DFT results

PBE0-D4//rev-vdW-DF2 gives solid C10H20ClN2Sb (SMILES CC(C)(C)[N]1C=C[N](C(C)(C)C)[Sb]1[Cl]) (molecular crystal, space group Pbca, 8 formula units per primitive cell) (remark: the same calculation in rev-vdW-DF2 missed its lab check on differences between like compounds; the crystal's bond lengths may be wrong, to judge by measurements; the molecule's bonding changes as it leaves the crystal) a magnitude of the static lattice energy (vibrations neglected) of 102.0 kJ mol⁻¹, a Δ_subH at 298 K of 96.5 kJ mol⁻¹ and a D4 dispersion correction to the static sublimation energy of 101.3 kJ mol⁻¹.
r2SCAN-D4//rev-vdW-DF2 gives solid AlBi(tBu)3(Et)3 (molecular crystal, space group P21/c, 4 formula units per primitive cell) (remark: the same calculation in rev-vdW-DF2 missed its lab check on differences between like compounds) a magnitude of the static lattice energy (vibrations neglected) of 111.2 kJ mol⁻¹, a heat of sublimation at 298 K (approximated as static energy − 2RT) of 106.2 kJ mol⁻¹ and a D4 dispersion correction to the static sublimation energy of 76.7 kJ mol⁻¹.